First-principles data

1. HgZn4S5 (space group I-4): r2SCAN+D4 theoretical widest gap near the Fermi level 1.942 eV, theoretical gap between filled and empty levels 1.942 eV
2. CdZn3S2Te2 (space group Pm), Te_Cd[0], 32-atom cell: revM06 theoretical widest gap near the Fermi level 3.108 eV, theoretical gap between filled and empty levels 3.108 eV